Task: estimate the GGA-PBEsol result for the (110) surface of RuPt2Ni2Al5 in P4mm (4.2 Å film).
Answer: E_vac − EF 4.9 eV

Q: What does r²SCAN give for a thin (001)-oriented layer of Ca8Mg2Rh (approximately 13 Å thick, indexed in the ordered unit cell, with Sr on the outermost Ca sites)?
A: The E_vac − EF is 2.7 eV.